| Crystal | Space group | System | Functional | Remark | Result |
|---|---|---|---|---|---|
| amorphous Ta2O5 with 4.7 OH/nm² | - | reaction O-H* + O-AlMe(OiPr)* → (O)2Al(OiPr)* + CH4 (later ligand exchange; following O-H* + AlMe2(OiPr) → O-AlMe(OiPr)* + CH4; the grafted Al is bonded to one O and one OH of the surface), 1.27 nm² surface cell | HSE06-D3(BJ)//r²SCAN+rVV10 | r2SCAN+rVV10 missed its lab check on barriers; may be largely strain; one patch of a glass that a learned potential made | barrier height 0.93 eV; E_a,rev (from adsorbed products) 1.51 eV |
| clean TiN(100) slab | - | surface Ti atom (bonded to 5 N, and to N of the adsorbate; 0.1 Å below the adsorbate-free surface's top heavy atom) beside the adsorbed product of the step SiH2(NHtBu)2 → SiH2(NHtBu)* + NHtBu*, adsorbed at an areal density of 0.86/nm² | r²SCAN+rVV10 | the program warned about the relaxation's electronic state; the product may have lower forms | shortest Ti-N bond distance 2.00 Å; largest bonded Ti–N distance 2.30 Å; Ti–N bond length to the adsorbate 2.39 Å |
| wurtzite gallium nitride | P6_3mc, hexagonal | calcium at the gallium position next to fluorine at the nitrogen position, charge 0, spin 1/2, about C1 symmetry, nucleus: Ga with 3 N at 1.96 Å, with the most spin | HSE06 | this charge is never the stable one | ⁶⁹Ga quadrupole coupling constant 23.1 MHz; quadrupolar asymmetry parameter η_Q 0.09; Voronoi spin population of the atom 0.413 electrons; s-projected spin magnetization within the atom's PAW sphere 0.109 electrons; site-projected net spin of p character (PAW sphere) 0.153 electrons; d contribution to the site's PAW-sphere spin magnetisation 0.007 electrons |
| bixbyite indium oxide | - | mercury at the indium position, charge 0, spin 1/2, on the In site with 6 O at a mean 2.19 Å, about C2 symmetry, nucleus: In with 6 O at 2.12 to 2.23 Å, 2.23 Å from the atom with the most spin, mean of 2 alike | HSE06 | the isotropic part lacks core polarization | ¹¹⁵In hyperfine A-tensor eigenvalue with the smallest absolute value -61.3 MHz; indium-115 hyperfine tensor eigenvalue with the second-largest absolute value -61.8 MHz; principal ¹¹⁵In hyperfine coupling constant of largest magnitude -63.4 MHz |
| zinc-blende gallium arsenide | - | tin at the gallium position next to an arsenic vacancy, charge +2, atom: As with 3 Ga at 2.44 to 2.48 Å and 1 Sn at 2.70 Å, 2.7 Å from the defect | r²SCAN ΔSCF | such values missed their lab check; one k-point can split like atoms by about 0.3 eV | As 3d core-level shift relative to the perfect crystal 0.36 eV; initial-state contribution to the As 3d core-level shift relative to the perfect crystal 0.44 eV; core-hole screening component of the arsenic 3d XPS chemical shift vs. the defect-free crystal -0.08 eV |
| the reaction (CH3)3CNH2* → CH3C(CH2)(CH3)NH2* + H* on Ru(0001) precovered with 7.9 CO per nm² | - | 1.02 nm² cell | RPBE//rev-vdW-DF2 | the reactant is unbound in this method, so this means little | transition-state energy relative to the adsorbed reactant 0.92 eV |
| baddeleyite (zirconia) | - | strontium at the zirconium position next to an oxygen vacancy, most favourable atomic arrangement for each defect charge | HSE06 | not checked against measurements | Ω_rel for q = -2 with E_F at the valence-band maximum 9.3 Å3; relaxation volume at charge -2, Fermi level at the bottom of the conduction band 10.4 Å3; gradient of formation energy against tensile biaxial strain, (001) plane, charge -2, p-type limit (E_F at VBM) -270 meV/%; strain coefficient of the formation energy for uniaxial stress along [100], tension positive, charge state q = -2, E_F = VBM -108 meV/% |
| gaseous La(OMe)3 | - | name: trimethoxolanthanum | binary-encounter-Bethe (BEB) theory on G0W0 levels//ωB97X-D3(BJ) | not checked against measurements | total ionisation cross section σ_ion for 10 eV electrons 0.244 Å²; total ionisation cross section σ_ion for 12 eV electrons 1.54 Å²; total ionisation cross section σ_ion for 15 eV electrons 3.62 Å²; total ionisation cross section σ_ion for 20 eV electrons 8.09 Å²; total ionisation cross section σ_ion for 30 eV electrons 14.4 Å²; total ionisation cross section σ_ion for 50 eV electrons 20.0 Å² |
| amorphous Al2SiO5 | - | reaction Si-O + H2 → Si-H + H-O of one molecule with one Si-O bond, at one 1.61 Å bond picked as typical, with the attacked Si bonded to 4 O, and the leaving O to 2 Si at an angle of 144° to the bond | r²SCAN on r²SCAN+rVV10 geometries | the same calculation in r2SCAN+rVV10 missed its lab check on reaction energies; a learned potential made the glass; the search is unsure in glasses with a metal | ΔE_rxn (vs. free molecule + empty glass, negative = favourable) 1.64 eV |
| V_O defect in amorphous In-Sn-Zn oxide, In/Sn/Zn = 1/1/1 | - | 3-site average, 2 Sn + 1 Zn around O | HSE06 | a learned potential made the glass; not checked against measurements | lowest one-hop vacancy diffusion barrier, q = +2 0.80 eV |
| β-Si3N4(0001) slab with 6.0 NH2 and 6.0 NH surface sites per nm² | - | reaction N-H* + N-Sn(NMe2)3* → (N)2Sn(NMe2)2* + HNMe2 (later ligand exchange; following N-H* + Sn(NMe2)4 → N-Sn(NMe2)3* + HNMe2; the grafted Sn is bonded to one NH of the surface), 1.50 nm² supercell | HSE06-D3(BJ)//r²SCAN+rVV10 with a CCSD(T) cluster correction | r2SCAN+rVV10 missed its lab check on barriers; may be largely strain | activation energy E_a 1.43 eV; activation barrier for the reverse reaction, starting from the adsorbed products 1.16 eV |
| first intermediate of Si-O bond rupture in Si(OSiH3)(OH)2-OH (cluster representation of SiO2) by H3PO4 and H3O⁺ in water | - | 3 further explicit waters, etchant at 1 mol/L, its parts already together, associative path; at this point: adduct | B3LYP-D4/C-PCM | - | Si–O distance to the leaving group 1.659 Å |